Computed values

Task: estimate the TASK result for RTP (RbTiPO5) (at 5 GPa) (remark: doubtful).
Answer: hole mass (harmonic mean over directions) 1.816 m_e

Task: estimate the SOGGA11 result for trigonal CdHg5SSe5 (P3m1, No. 156) (remark: doubtful: the gap is so narrow that the bands may be inverted).
Answer: hole mass (harmonic mean over directions) 0.113 m_e